Computed values

Co2PdPtNi8 [C2/m] was studied in DFT-r2SCAN (remark: doubtful: the cells may be in different spin or electronic states, so their differences needn't come from the stated change), where its CoPdNi4–CoPtNi4 mixing energy (Cmmm endmembers as reference) equals -1.622 meV/atom.